Calculated properties

Formula	Space group	System	Functional	Result
Cu2HfSe4Tl2 (010)	C2/m	thickness t = 7.7 Å	DFT-PBEsol	calculated energy band gap 0.91 eV
ordered Rb0.5Li0.5Cl	P4/nmm	Br-for-Cl substitution (Br_Cl) (4-fold site), 12.5% Br doping	WC	calculated max. energy gap near EF 4.412 eV; calculated energy gap between occupied and unoccupied states 4.412 eV
AuCa4Zn	P4/mmm	neutral Au vacancy (V_Au), relative to the pure elements, supercell of 24 atoms	SevenNet-0 (machine-learned potential)	E_f 1.74 eV
AgTlO2	R-3m	(11-20) surface, 5.1 Å film	r2SCAN+D4	surface energy 0.75 J m-2
Ti4Co3Pt	C2/m	-	EAM (force field)	cell volume per atom 14.7 Å³ per atom
Al8Mn5	R3m	-	PBEsol+DMFT	long-time d-shell moment in the paramagnet (maximum over sites) 0.774 μB; largest instantaneous d-shell moment m_inst 2.103 μB
Mg3Rh4V	R-3m	-	DFT-HSE06	density of states N(E) averaged over approximately EF ± 0.2 eV 0.384 states/eV per atom
Ba2Bi2Zn (100)	Cmc21	thickness t = 4.9 Å	EV93	VBM depth below vacuum 2.42 eV
ordered Sn0.5Ge0.4Si0.1	Cm	-	DFT-r2SCAN	a 14.28 Å; unit cell dimension b 4.306 Å; length of lattice vector c 10.54 Å
Ca3O8V2	R-3m	-	DFT-r2SCAN	50th-percentile optical transition energy 7.615 eV
GeO6PbTe	P312	-	N12	reciprocal of the direction-averaged inverse hole effective mass 0.692 m_0
Ca2InIr2 (100)	P4/mbm	thickness t = 13.7 Å	r2SCAN+SOC	density of states N(E) averaged over approximately EF ± 0.2 eV 0.506 states/eV per atom